Computed values

We ran r2SCAN+rVV10//rev-vdW-DF2 on MoF5* → MoF4* + F* on Mo(110) precovered with 23.2 B/nm² (surface cell area 1.12 nm²) (remark: the same calculation in rev-vdW-DF2 missed its lab check on clean surfaces' barriers; the saddle has no imaginary mode on a rigid slab) and found that its apparent activation energy relative to the gas-phase reactant is -2.12 eV and its transition-state destabilization relative to the clean surface, both energies referenced to the gas (positive = less stable) is 2.32 eV. When the reaction N2H4* → NH2NH* + H* on Ru(0001) precovered with 1.9 (Cp) per nm² (1.59 nm² cell) is calculated with RPBE//rev-vdW-DF2 (remark: any barrier to entering the layer is left out), the apparent activation energy relative to the gas-phase reactant is 0.62 eV.